DFT results

| Crystal | Case | Functional | Remark | Segregation energy from a substitutional site in bulk Cu (negative if bound) (most stable site) [eV] |
|---|---|---|---|---|
| Co-doped Σ3 (111)[1-10] symmetric tilt grain boundary of fcc Cu | one solute atom per 0.66 nm² | r²SCAN | this method missed its lab check | 0.01 |